Calculated properties

InAs (space group F-43m) doped with 2.8×10²⁰ cm⁻³ Cd occupying 1.56% of the In sublattice, periodically arranged neutral impurities, cell dimensions from r2SCAN+rVV10 for the undoped crystal, no spin-orbit interaction
functional: LAK on r²SCAN geometries
remark: not checked against measurements
Fermi level below the valence band edge (undoped host with as many holes in jellium): 0.111 eV

unsupported 6-cation-layer HfO₂ (001) slab cleaved from the monoclinic P21/c phase, 1 HCl adsorbed on each surface per 26 Å² cell
functional: HSE06 on r²SCAN+rVV10 geometries
remark: not checked against measurements
surface energy (mean of both faces, relative to the crystal and free HCl at 0 K): 0.46 J/m²
energy relative to the bulk monoclinic (P21/c) phase and free HCl at 0 K: 125.8 meV per cation
energy change from the bare film (per HCl taken up, negative if favorable): -1.898 eV

the gas-phase reaction Al(CH3)ClF → Al(CH3)F + Cl
functional: ωB97M(2)//PBE0-D3(BJ)
remark: not checked against measurements
reaction enthalpy at 298 K: 499.0 kJ/mol

HF-promoted aqueous hydrolysis of SiCl₃-Cl at the Si-Cl bond, associative attack at 1 molar etchant, with 3 more water molecules included explicitly
functional: LC-ωPBE-D3(BJ)/SMD//B3LYP-D4
remark: this method missed its lab check; the change with temperature is unreliable
log10 of the Eyring rate per bond in s⁻¹ (80 °C, 1 mol/L of etchant): 2.3

perovskite SrTiO₃ with 1 La and 1 Na both substituting for Sr per 8 formula units, minimum-energy configuration among those sampled, fully optimized, C2 symmetry, a ≤ b ≤ c in pseudocubic notation, monodomain, clamped-cell response at 0 K
functional: r²SCAN+rVV10 with PBEsol's Born charges and ε∞
remark: this method missed its lab check; functionals disagree on whether it's polar; the cell is polar, so this may be a frozen ferroelectric's response; omits the quantum motion that keeps real SrTiO3 non-polar
permittivity between fields of ±1 MV/cm (along c): 218
polarization induced by 1 MV/cm (along c): 19.18 μC/cm²
energy density stored at 1 MV/cm (along c): 6.33 J/cm³

S in place of one Cu atom 4.1 Å below the Cu(111) surface
functional: RPBE on rescaled rev-vdW-DF2 geometries
remark: the same calculation in rev-vdW-DF2 missed its lab check on pure metals
substitution energy (S taken from gaseous H2S minus H2, Cu returned to solid Cu): 1.10 eV

dissociative ionization of gaseous SiHF₃ into SiHF₂ + F⁺ + 2 e⁻ by electron impact
functional: r²SCAN-D4//ωB97X-D3(BJ)
remark: not checked against measurements
thermochemical threshold energy at 0 K: 24.35 eV

clean ruthenium (0001) surface, bis(2,4-dimethylpentadienyl)ruthenium adsorbed on a full inhibitor layer of bis(dimethylamino)dimethylsilane (bound by SiMe2(NMe2)2 → SiC6H17N2* + ½ H2; 1.9 per nm²), less one molecule per cell,, supercell area 1.57 nm², p_gas = 10 Pa
functional: transition-state theory on rev-vdW-DF2//r²SCAN+rVV10
remark: not checked against measurements; with estimated vibrations
log10 of the equilibrium fractional coverage by the intact molecule, ignoring reactions (250 °C): -10.2

gas-phase ion-pair formation e⁻ + WO(NMe2)2 → WO(NMe2)⁺ + NMe2⁻ + e⁻
functional: ωB97M-V//ωB97X-D3(BJ)
remark: not checked against measurements; a ground state's spin is unsure; spin-contaminated
thermochemical threshold energy at 0 K: 10.93 eV

amorphous SiO2 with 4.1 OH per nm², surface O atom (bonded to H and Si, and to B of the adsorbate; donating an H bond to O; 0.1 Å below the adsorbate-free surface's top heavy atom) beside intact adsorbed BH3, coverage 0.69 per nm²
functional: r²SCAN ΔSCF on r²SCAN+rVV10 geometries
remark: its lab check passed, but had no case like this; one small patch, and a learned potential made the glass; the surface is metastable, as it has a lower form; at best metastable, as a reacted form is lower
core-level O 1s binding energy (from the vacuum level of the adsorbate-free surface, calibrated to one measured line): 539.12 eV
core-level O 1s binding-energy shift (relative to the substrate's own line): 0.92 eV
initial-state part of the O 1s shift (relative to the substrate's own line): 0.66 eV
final-state (screening) part of the O 1s shift (relative to the substrate's own line): 0.26 eV

CH on Se's site in free-standing monolayer 2H-MoSe2
functional: dielectric-dependent range-separated hybrid r²SCAN
remark: such values missed their lab check
transition level above valence band (0/-1): 0.77 eV
transition level below conduction band (0/-1): 1.66 eV
transition level relative to the vacuum level (0/-1): -5.21 eV

a-InGaZnO₄ cooled at a rate of 270 × 10¹² K/s, O atom (bonded to 1 In, 1 Ga and 1 Zn; 2.91 Å from the defect) at an O vacancy holding one H (charge -1; as H on metal; the missing O was bonded to 2 In and 1 Ga; nearest metals Ga at 1.6 Å, In at 2.1 Å, In at 2.7 Å, Ga at 3.5 Å and Ga at 3.6 Å)
functional: r2SCAN
remark: not checked against measurements; a learned potential made the glass; it may ionize in a larger cell; metals trap two of the electrons, and in HSE06 such forms are almost never as stable as charge +1; without the cell's charged background, about 0.2 eV higher per unit of positive charge; with the core hole its sign may differ
initial-state O 1s binding-energy shift (relative to its element's mean in the defect-free film): 0.04 eV
initial-state O 1s binding-energy shift (relative to the same atom without the defect): -0.15 eV

C dangling bond (backed by three Si, a C adatom over a second-layer C) near the interface of nitrided SiO2 on the polar faces of 4H-SiC, 0.4 Å into the amorphous SiO2 from interface 1, the Si face, (0001), of 4H-SiC against nitrided SiO2
functional: TASK
remark: one site in one model; the same calculation in HSE06 missed its lab check
effective correlation energy U (charge 0): 0.70 eV

Co (single atom) / free-standing pristine hexagonal SiO₂ bilayer
functional: r²SCAN+rVV10
remark: not checked against measurements
barrier to pass through the sheet from where it lands: 0.00 eV
barrier to pass through the sheet from its deepest site: 0.08 eV

HfBr₄ on non-crystalline Si₃N₄ with surface densities of 4.3 NH₂ and 4.3 NH per nm², 0.86 intact molecules per nm²
functional: r²SCAN+rVV10
remark: one small patch, and a learned potential made the glass; the surface is metastable, as it has a lower form; at best metastable, as a reacted form is lower in r2SCAN+rVV10
shortest bond from adsorbate Hf to surface N: 2.32 Å
shortest hydrogen bond (N-H···Br, from the surface's H to the acceptor): 2.51 Å
largest change in Br-Hf bond length on adsorption: 0.169 Å

gas-phase reaction [GaF3]2 → 2 GaF3
functional: r²SCAN-D4//PBE0-D3(BJ)
dissociation enthalpy at 298 K: 175.0 kJ/mol

Br-loss channel forming WBr₂⁻ in DEA to gaseous WBr₃
functional: r²SCAN-D4//ωB97X-D3(BJ)
remark: not checked against measurements; a ground state's spin is unsure
thermochemical threshold energy at 0 K: 1.89 eV

copper phosphide (Cu₂P₇) (C2/m, No. 12)
functional: RPBE//rev-vdW-DF2
remark: not checked against measurements
harmonic free energy of formation at 200 °C (from solid Cu and black phosphorus): -0.130 eV/atom
harmonic free energy of formation at 300 °C (from solid Cu and black phosphorus): -0.128 eV/atom
harmonic free energy of formation at 400 °C (from solid Cu and black phosphorus): -0.126 eV/atom

gaseous SOF2, name: thionyl fluoride
functional: ωB97M-V//ωB97X-D3(BJ)
change in the cation's energy on relaxing from the neutral's geometry: -0.38 eV

monolayer In₂S₃ in the α-In₂Se₃ structure, at -4% biaxial strain, in a form with sixfold metals and the middle anion moved towards a lower metal, on the polar form's lattice
functional: r2SCAN
remark: not checked against measurements
energy relative to the polar form: -97.13 meV per 5-atom cell

CaGaSn (P63/mmc)
functional: r2SCAN
lattice constant a: 4.467 Å
lattice constant c: 17.763 Å

clean (1̄11) face of ZrO₂ in the monoclinic phase, surface Zr atom (bonded to 6 O, and to C of the adsorbate; 1.5 Å below the adsorbate-free surface's top heavy atom) beside intact adsorbed HfCp(NMe2)3, adsorbed at a surface density of 0.75 × 10¹⁴ per cm²
functional: r²SCAN ΔSCF on r²SCAN+rVV10 geometries
remark: its lab check passed, but had no case like this; less sure for a transition metal in a compound
core-level Zr 3d5/2 binding-energy shift (relative to the substrate's own line): -0.03 eV
initial-state part of the Zr 3d5/2 shift (relative to the substrate's own line): -0.03 eV
final-state (screening) part of the Zr 3d5/2 shift (relative to the substrate's own line): 0.00 eV

Hf(MeCp)2Me(OMe) adsorbed on TiN(111), with a full layer of O in the places of the next N, 0.68 intact molecules per nm²
functional: vdW-DF2
remark: not checked against measurements; an idealized termination; a bond of the surface opens
adsorption energy (negative if bound): -2.10 eV

reaction Ti(N(CH3)2)2Cl* → Ti(N(CH3)2)2* + Cl* on Al-terminated γ-TiAl(110)
functional: harmonic transition-state theory on RPBE//rev-vdW-DF2
remark: may include the slab's own magnetism
log10 of the forward rate constant in s⁻¹ (200 °C): 8.9
log10 of the forward rate constant in s⁻¹ (300 °C): 9.7
log10 of the forward rate constant in s⁻¹ (400 °C): 10.2
log10 of the backward rate constant in s⁻¹ (300 °C, per site at unit coverages): 12.1